Calculated properties

| Crystal | Space group | System | Method | Lowest optical phonon at the zone centre (negative if imaginary) [cm⁻¹] | Mean electronic relative permittivity | Long-wavelength refractive index (mean over directions) |
|---|---|---|---|---|---|---|
| Pb2HfTiO6 | Pmm2 | -1.6% (001) biaxial strain | PBE | 46.79 | 6.111 | 2.472 |